Ca2NiPdIn4 (space group Amm2) / MACE-MPA-0 (machine-learned potential) / min. optical phonon freq. at Γ (imag. as negative) 62.90 cm-1
AlGaSnI6 (space group R3), +1% axial strain in the [1-100] direction / PET-OMat-S+D3(BJ) (machine-learned potential) (remark: without LO-TO splitting) / highest optical phonon frequency at Γ 365 cm-1
BaTiN2 (space group P4/nmm) / r²SCAN / mean atomic volume 16 Å³ per atom
FeCu3Si6N6 (space group P-31m) / LDA (remark: doubtful: it includes the strain energy of another functional's geometry) / formation enthalpy 0.6 eV atom⁻¹
WP (space group P63/mmc), starting from the wurtzite structure / PBEsol / formation enthalpy 0.3 eV atom⁻¹
WRh2Al (space group P4/mmm) / PBEsol (remark: without LO-TO splitting) / highest optical phonon frequency at Γ 346 cm-1
Ba3Bi2O5Se (space group P4/mmm), on the lattice of Ba3In2O5Se / PBEsol (remark: without LO-TO splitting) / highest optical phonon frequency at Γ 539 cm-1
MnAu2Ga (space group Fm-3m) / r²SCAN / mean atomic volume 16 Å³ per atom
TaRuIrCu (space group Pmmm) / PET-OMat-S (machine-learned potential) / min. optical phonon freq. at Γ (imag. as negative) 102.8 cm-1
TaNbO2Br4I2 (space group Cm), +1.6% uniaxial strain along [001] / rVV10 / mean atomic volume 28 Å³ per atom
Cr3Co (space group Pmmm) / r²SCAN / formation enthalpy 0.5 eV atom⁻¹
HgGa2Se2 (space group R-3m) / r²SCAN / mean atomic volume 28 Å³ per atom